FrCsPb$_{2}$F$_{6}$ (Fm-3m); PET-MAD-S 1.6+D3(BJ) (machine-learned potential); θ$_{D}$ from elastic constants 192.9 K
Ti2SiN (R3m); GGA-PBEsol; θ$_{D}$ from elastic constants 736.2 K
RhPdZnAl (P4mm); GGA-PBEsol; θ$_{D}$ from elastic constants 377.0 K
Li2HgSiSe3Te (Cm); PET-OMat-S (machine-learned potential); θ$_{D}$ from elastic constants 192.2 K
W4NbC5 (Amm2); GGA-PBEsol; θ$_{D}$ from elastic constants 632.9 K
PbSnSeS (C2/m); MACE-MPA-0 (machine-learned potential); θ$_{D}$ from elastic constants 198.5 K
Au$_{5}$Tl (Cmmm); GGA-PBEsol; θ$_{D}$ from elastic constants 118.1 K
Ti$_{2}$ZrNi$_{4}$Sb$_{4}$ (I-42m); GGA-PBEsol; θ$_{D}$ from elastic constants 374.3 K
TaZn$_{2}$Sb (I-4m2); GGA-PBEsol; θ$_{D}$ from elastic constants 337.1 K
InGa$_{2}$Al$_{2}$Sb$_{5}$ (I-4m2); PBEsol0; θ$_{D}$ from elastic constants 268.9 K
RbTlAu$_{2}$I$_{4}$ (I222); rev-vdW-DF2; θ$_{D}$ from elastic constants 71.04 K
MoRu$_{2}$Ag (P4/mmm); GGA-PBEsol; θ$_{D}$ from elastic constants 367.4 K
HgPb$_{3}$Se$_{3}$Te (R3m); GGA-PBEsol; θ$_{D}$ from elastic constants 120.9 K
Pt$_{4}$AgTi$_{4}$Cu (Pmm2); MACE-MPA-0 (machine-learned potential); θ$_{D}$ from elastic constants 286.7 K
Ba$_{5}$Sb$_{2}$OS (P4/mmm); AM05; θ$_{D}$ from elastic constants 211.2 K
Sn2GeSi5 (Cmm2); GGA-PBEsol; θ$_{D}$ from elastic constants 384.8 K
ZrRhPdAu (Pmmm); HSE06 hybrid DFT; θ$_{D}$ from elastic constants 353.3 K
Sb$_{2}$SSe$_{2}$ (Pnnm); GGA-PBEsol; θ$_{D}$ from elastic constants 222.3 K
Sc$_{2}$Ni$_{2}$Si (Immm); GGA-PBEsol; θ$_{D}$ from elastic constants 410.1 K
Ti$_{3}$GeTe$_{8}$ (P2); MACE-MPA-0 (machine-learned potential); θ$_{D}$ from elastic constants 198.5 K
BaAuIn (P-6m2); DFT-LDA; θ$_{D}$ from elastic constants 155.4 K
YRuIr (Imma); HSE06 hybrid DFT; θ$_{D}$ from elastic constants 244.4 K
RaBi2O6 (P-31m); GGA-PBEsol; θ$_{D}$ from elastic constants 251.3 K
Cu$_{2}$InGaO$_{4}$ (P2/m); GGA-PBEsol; θ$_{D}$ from elastic constants 395.8 K